DFT results

When the gas-phase dissociation GaCl(NH3)⁻ (in loosely held pieces) → Ga(NH3) + Cl⁻ is calculated with ωB97M-V//ωB97X-D3(BJ) (remark: not checked against measurements; the ion is at best metastable; a dipole-bound anion wouldn't show in this basis), the dissociation energy at 0 K is 1.21 eV.

When the gas-phase dissociation pyrrolidine⁺ → C4H8N⁺ (SMILES [CH]1CCCN1) + H is calculated with ωB97M-V//ωB97X-D3(BJ) (remark: not checked against measurements), the dissociation energy at 0 K is 1.16 eV.